## CsUAuSe3 in Cmcm, (110) surface, 12.0 Å film
r2SCAN meta-GGA results
valence band maximum below the vacuum level: 4.58 eV

## tricalcium aluminate (101) in No. 139, 10.8 Å film
DFT (PBEsol) results
valence band maximum below the vacuum level: 4.88 eV